DFT results

1. Cu₃Hf₅ [No. 123], neutral hafnium monovacancy (site 3 of 3), 32-atom simulation cell: r2SCAN density of electronic states g(E) within roughly 0.4 eV on either side of the Fermi level 0.894 states/eV per atom
2. CuIn₂Sn₂ [No. 15]: HISS density of electronic states g(E) within roughly 0.4 eV on either side of the Fermi level 0.352 states/eV per atom